Computed values

Task: estimate the PET-OMat-S (machine-learned potential) result for a neutral vacant carbon site (next to 6 V) in VNbCSn in P-3m1, trigonal (32-atom cell, chemical potentials of the pure elements).
Answer: defect formation energy 2.32 eV

Q: What does r²SCAN give for a (10-10) slab of Mg-Y-Ir-Zn compound Mg3Y3IrZn2 in P-62m, hexagonal (6.2 Å thick film)?
A: The electronic DOS in a window of about ±0.2 eV centered on the Fermi energy is 0.943 states/eV per atom.

Q: What does r²SCAN give for a (1 0 1) slab of Fe-Cu-Al compound FeCu2Al4 in I4/mmm, tetragonal (7.6 Å thick film)?
A: The vacuum work function is 4.59 eV.

Q: What does GGA-PBEsol give for TlNiO3 in Pnma?
A: The net magnetic moment μ is 0.01 Bohr magnetons per atom.